First-principles data

formula & symmetry & functional & remark & energy difference ΔE with respect to the C2221 phase [meV/atom] \\
\hline
alpha-cristobalite SiO$_2$ & P4$_1$2$_1$2 & r2SCAN & doubtful: it includes the strain energy of another functional's geometry & -0.63 \\